Calculated properties

With HSE06 on r2SCAN+rVV10 geometries, we obtain for a nonpolar o-phase (Pbcn) ZrO2 (100) film with 4 layers of metal ions and vacuum on both sides (bare slab, Miller indices for a 5.0 × 5.6 × 5.2 Å cell) (remark: not checked against measurements; the Pbcn crystal isn't quite a minimum; the film left that phase as it relaxed, and what it became depends on the search) a slab energy in excess of the bulk crystal divided by the total area of both surfaces of 1.487 J/m2, a ΔE_tot w.r.t. the bulk P21/c phase of 787.6 meV per cation and a magnitude of the vacuum-level offset between the two faces of 0.00 eV.
Calculations on N_O-N_O in ordered Hf0.5Zr0.5O2 (Pc, monoclinic) (polar orthorhombic phase, Hf and Zr in alternate (001) planes, charge +4, at a 4-fold site of O, C1 symmetry, local vibrational mode: the only one, mainly a stretch of N-N) with HSE06 at r2SCAN's lattice (remark: its lab check passed, but had no case like this) yield an ω_harm of 2346 cm-1.
With HSE06+rVV10 on r2SCAN+rVV10 geometries, we obtain for one In atom on free-standing graphene with a six-atom hole (one ring) whose 6 rim atoms each carry one H (remark: not checked against measurements) an energy barrier for passing through the monolayer from the landing site of 2.50 eV.
With r2SCAN+SOC, we obtain for IrO2 (P42/mnm) (remark: not checked against measurements) an AFS (sum of spin-up and spin-down) of 21.2 Å⁻², an average Fermi velocity of 3.16 ×10⁵ m/s and a density of states at the Fermi level of 0.464 states/(eV atom).